Calculated properties

r2SCAN predicts that C1 Fe1 Y2 (Immm, orthorhombic) ((001)-plane biaxial strain: +1%) has a calculated band-gap energy of 0.0 eV.